DFT results

Within HSE06 on r2SCAN geometries, Ni_i at the Si-terminated core of the 90° Shockley partial of a basal-plane dislocation in silicon carbide (#186) (4H polytype, Burgers vector 1/3⟨1-100⟩, line along ⟨11-20⟩, glide plane (0001), core structure: glide set, with the single-period reconstruction, one defect per 12.3 Å of line) (remark: the same calculation in r2SCAN missed its lab check in Si; the clean core has a lower form, which was corrected for) is found to have a segregation energy to the dislocation with EF at VBM + 0.76 eV, sign chosen so that positive means attraction of 2.53 eV and a segregation energy to the dislocation with EF at VBM + 2.61 eV, sign chosen so that positive means attraction of 1.96 eV.